DFT-HSE06 run on MoW₃N₄ in P-6m2, #187 finished: theoretical bandgap energy = 0.00 eV
r²SCAN+D3(BJ) run on Zn₅BeSSe₅ in Pm, #6 finished: theoretical bandgap energy = 2.19 eV